DFT results

vdW-DF2 predicts that ZrCp(NMe2)3 adsorbed on bare CoSi2(111), ending in a Si-Co-Si trilayer (coverage 0.91 × 10¹⁴ cm⁻², molecular state) (remark: not checked against measurements; partly dissociated, with a bond stretched by over 18%) has an adsorption energy (negative if bound) of -0.72 eV.
rev-vdW-DF2 predicts that CHCHCCO adsorbed on Ir(100) (remark: this method missed its lab check) has an E_f [CH4(g)/H2O(g)/H2(g) reference] of 3.73 eV.
r2SCAN+rVV10 gives the reaction NH3(g) + CH3* → NH2* + CH4(g) (exchange with a surface group; the molecule's H atom bonds to the surface group's C atom, and the rest of the molecule stays on the surface) at a surface In atom on InN (10-10) surface, otherwise clean (H on an adjacent N, 1.61 nm² surface cell) (remark: not checked against measurements; the barrier may be largely the molecule's release from another site) an E_a from the adsorbed state of 1.50 eV, an E_TS relative to separated reactants of -0.03 eV and a reverse activation energy from an intermediate of 1.16 eV.
DFT (r2SCAN) predicts that an O atom (bonded to 2 In and 1 Ga; 3.39 Å from the defect) at interstitial H (charge +1; as a hydroxyl; nearest metals In at 2.7 Å, In at 2.7 Å, In at 2.8 Å, Ga at 3.1 Å and In at 3.5 Å) in amorphous indium gallium oxide with an atomic In:Ga ratio of 3:1 (remark: such values missed their lab check; a learned potential made the glass) has an oxygen-17 quadrupolar coupling C_Q of 5.38 MHz and an electric field gradient asymmetry parameter of 0.33.